Simulation summary

## gas-phase silylation IrCp(CO)2 + SiH4 → Ir(SiH3)(CO)2 + CpH
r2SCAN-D4//ωB97X-D3(BJ) results
remark: not checked against measurements; a lower saddle may exist
singlet TS enthalpy at 298 K with respect to the isolated reactants (step 2 of 2): 101.6 kJ mol⁻¹

## the reaction CHCCHC* → CCHCC* + H* on Ru(10-15)
harmonic transition-state theory on optB88-vdW//rev-vdW-DF2 results
remark: the same calculation in rev-vdW-DF2 missed its lab check on barriers
log10 kf(200 °C) in s⁻¹: 6.0
log10 kf(300 °C) in s⁻¹: 7.4
log10 kf(400 °C) in s⁻¹: 8.3
300 °C reverse rate constant per site at unit coverages, log10(k/s⁻¹): 5.9

## the reaction Mo(CH2CHCH2)(CO)2* → Mo(CO)2* + CH2CHCH2* on Mo(110)
r2SCAN+rVV10//rev-vdW-DF2 results
remark: the same calculation in rev-vdW-DF2 missed its lab check; the barrier may be too low, as DFT didn't follow the whole path
ETS − EIS, with the adsorbed reactant as initial state: 0.68 eV

## GaCl3 adsorbed on hydroxylated wurtzite ZnO(10-10), with 3.0 terminal OH, 3.0 bridging OH and 3.0 H2O per nm², coverage 0.75 per nm², intact
r2SCAN+rVV10 results
remark: a bond of the surface opens
surface deformation energy: 0.91 eV
adsorbate contribution to the deformation energy: 0.55 eV
interaction energy between the deformed adsorbate and the deformed surface: -3.59 eV
nonlocal vdW term of the adsorption energy: -0.35 eV
adsorption ΔZPE: 0.02 eV
harmonic wavenumber of the highest-frequency adsorbate mode: 412 cm-1

## dissociative attachment (e + TaS → Ta⁻ + S, gas phase)
ωB97M-V//ωB97X-D3(BJ) results
remark: not checked against measurements; includes a large, rough spin-orbit shift; a ground state's spin is unsure; an atom's spin-orbit lowering may be too small
0 K thermochemical threshold energy: 5.45 eV

## amorphous InGaZnO4, O atom (neighbours Zn at 1.88 Å (which has 4 O), Zn at 1.89 Å (3 O), In at 2.18 Å (6 O); 2.64 Å from the defect) at interstitial H (charge -1; as H on metal; nearest metals Ga at 1.6 Å, Zn at 1.8 Å, Zn at 2.9 Å, Zn at 3.2 Å and Zn at 3.3 Å)
r²SCAN results
remark: such values missed their lab check; a learned potential made the glass; the structure isn't a minimum in HSE06; usually not the lowest form at this charge
¹⁷O quadrupole coupling C_Q (eQV_zz/h): 4.16 MHz
ηQ: 0.14

## gas-phase reaction GeCl(NMe2)3 → GeCl(NMe2)2 + NMe2
a collision-limit estimate on ωB97M(2)//PBE0-D3(BJ) results
remark: not checked against measurements
log10 of an upper bound on the high-pressure rate constant in s⁻¹ at 200 °C: -13.9
log10 of an upper bound on the high-pressure rate constant in s⁻¹ at 300 °C: -7.9
log10 of an upper bound on the high-pressure rate constant in s⁻¹ at 400 °C: -3.7

## the gas-phase dissociation TaH5 → TaH4 + H
PBE0-D3(BJ)//ωB97X-D3(BJ) results
remark: not checked against measurements
bond dissociation energy D_0: 2.59 eV

## α-Al2O3 (R-3c), interstitial Au, net spin 0 μB at charge +1 and 1 μB at charge 0, in a metastable form at charge 0
DD-r2SCAN results
remark: one charge is never the lowest (negative U); it has rearranged away from the named sites
donor level (+1/0) above Ev: 8.43 eV
donor level (+1/0) below Ec: 1.72 eV

## F-decorated Σ5 (310)[001] symmetric tilt grain boundary in bcc W, interstitial solute, areal density 6.3 nm⁻²
r2SCAN + Landauer transport results
remark: this method missed its lab check on pure metals' clean boundaries; the solute changed the boundary's structure; may not be converged
solute-induced increase in specific grain boundary resistance: 0.62 fΩ m²
specific resistance: 1.76 fΩ m²
mean electron reflectivity: 60.4 %
specific Landauer conductance (per unit area): 0.3444 ×10¹⁵ S/m²

## Sn–O bond cleavage in Sn(OH)3-OSn(OH)3 (a cluster model of SnO2) by F⁻ in aqueous solution, with 2 extra explicit water molecules and 1 M etchant, route where the new group first attaches to the metal
ωB97M-V/C-PCM//B3LYP-D4 results
remark: this method missed its lab check; the metal has fewer neighbors than in many solids, so may react far more easily than its film; the metal may hold too few waters; ωB97M-V's barriers on metals are below measured ones; forms with a further bridge, which can be much lower, were left out
Gibbs free energy of activation ΔG‡ at 25 °C for the greatest climb from the reactants or any previously reached minimum: 48.9 kJ mol⁻¹
per-bond log10 TST rate (rate in s⁻¹) for 1 M etchant at T = 25 °C: 4.2

## α-PbO2-type TiO2 co-doped with 1 Al on Ti sites and 1 F on O sites in 8 formula units, fully optimized lattice, most stable atomic arrangement found
GGA-PBEsol results
remark: the same calculation in r2SCAN+rVV10 missed its lab check; these methods wrongly put other TiO2 phases below rutile; the α-PbO2-type cell's phonons weren't tested
energy relative to rutile: -6.0 meV per formula unit

## O-vacancy center near the dielectric/semiconductor interface of HfO2/SiO2/s-Si0.75Ge0.25(001) (strained to Si), 2.6 Å into the amorphous SiO2 from interface 1, the upper (001) face of Si0.75Ge0.25 against SiO2, total charge 0, reaction: among the atoms of Si-Si + H2, a step that breaks H-H and forms Hf-O, Si-H and Si-H
r2SCAN + harmonic transition-state theory results
remark: one path at one site in one model; a more direct path may be much lower; the reactants have a lower arrangement; only H's modes are counted; no tunnelling; not checked against measurements
ratio of forward rate constants for H and D, kf(H)/kf(D), at 125 °C: 1.8
ratio of forward rate constants for H and D, kf(H)/kf(D), at 400 °C: 1.8

## Ru⁺ + I dissociation channel of isolated RuI⁺
ωB97M-V//ωB97X-D3(BJ) results
remark: not checked against measurements; includes a large, rough spin-orbit shift; an atom's spin-orbit lowering may be too small
fragmentation energy at 0 K: 1.61 eV

## lanthanum and cerium co-doped monoclinic Hf0.5Zr0.5O2 (P21/c) on 12.5% and 6.25% of cation sites respectively, with 3.12% of O sites vacant for charge compensation, zero stress, one Hf13Zr13La4Ce2O62 special quasirandom structure (SQS)
r²SCAN results
remark: not checked against measurements
average high-frequency dielectric constant ε∞: 4.75

## the gas-phase dissociative electron attachment e⁻ + V(NMe2)3 → V(NMe2)2 + NMe2⁻
B2GP-PLYP-D3(BJ)//ωB97X-D3(BJ) results
remark: not checked against measurements
0 K thermochemical threshold energy: 2.73 eV